DFT results

- 4H-SiC, Er-for-Si substitution, Wyckoff 2a site, 4-fold coordinated by C, mean neighbour distance 1.88 Å: DD-RSH-CAM (remark: this method missed its lab check on levels) FWHM at 300 K of the luminescence from electron capture by a centre of charge 0 0.47 eV
- ferroelectric LiNbO3 (R3c), Ga on Li's site: DD-RSH-CAM FWHM at 300 K of the luminescence from hole capture by a centre of charge +1 0.68 eV
- InAl7N8 (Cm), interstitial Ag, an ordered alloy: DFT-HSE06 (remark: a lower state may be missing; a charge may not be stable; this method missed its lab check on levels) FWHM at 300 K of the luminescence from electron capture by a centre of charge +2 0.49 eV
- MgO, Sr-for-Mg substitution: DD-RSH-CAM FWHM at 300 K of the luminescence from electron capture by a centre of charge +1 0.78 eV
- α-CaF2, B-for-Ca substitution: DFT-HSE06 (remark: this method missed its lab check on levels) FWHM at 300 K of the luminescence from hole capture by a centre of charge -2 0.96 eV
- YAG (Y3Al5O12), Na-for-Al substitution, Wyckoff 16a site, 6-fold coordinated by O, mean neighbour distance 1.92 Å: DD-RSH-CAM (remark: a lower state may be missing; a charge may not be stable) FWHM at 300 K of the luminescence from electron capture by a centre of charge -1 0.79 eV
- cubic Sc2O3 (#206), Mg interstitial defect: DD-RSH-CAM (remark: a lower state may be missing; the carriers may be the host's own; this method missed its lab check on levels) FWHM at 300 K of the luminescence from hole capture by a centre of charge +1 0.69 eV
- β-Si3N4, vanadium-for-Si substitution: DFT-HSE06 (remark: this method missed its lab check on levels) FWHM at 300 K of the luminescence from electron capture by a centre of charge 0 0.74 eV
- ferroelectric LiTaO3 (#161), Gd-for-Li substitution: DD-RSH-CAM FWHM at 300 K of the luminescence from hole capture by a centre of charge +1 0.66 eV
- cubic ordered In0.75Al0.25As (#215), Sn-for-As substitution, chemically ordered alloy: DD-RSH-CAM (remark: this method missed its lab check on levels) FWHM at 300 K of the luminescence from electron capture by a centre of charge 0 0.24 eV
- polar orthorhombic ZrO2, Li interstitial defect: DFT-HSE06 (remark: the carriers may be the host's own; a lower state may be missing; this method missed its lab check on levels) FWHM at 300 K of the luminescence from hole capture by a centre of charge 0 0.67 eV
- c-BN, Sb-for-B substitution: DFT-HSE06 FWHM at 300 K of the luminescence from hole capture by a centre of charge +1 0.78 eV
- ZnO, Cu-for-Zn substitution: DFT-HSE06 (remark: this method missed its lab check on levels) FWHM at 300 K of the luminescence from electron capture by a centre of charge +1 0.56 eV
- alpha-quartz SiO2, Pt interstitial defect: DD-RSH-CAM (remark: a lower state may be missing; this method missed its lab check on levels) FWHM at 300 K of the luminescence from hole capture by a centre of charge 0 0.91 eV
- wurtzite CdSe (#186), Sb-for-Cd substitution: DFT-HSE06 (remark: a charge may not be stable) FWHM at 300 K of the luminescence from electron capture by a centre of charge +2 0.35 eV
- gamma-InSe, B-for-Se substitution, Wyckoff 3a site, 3-fold coordinated by In, mean neighbour distance 2.65 Å: DD-RSH-CAM FWHM at 300 K of the luminescence from electron capture by a centre of charge 0 0.32 eV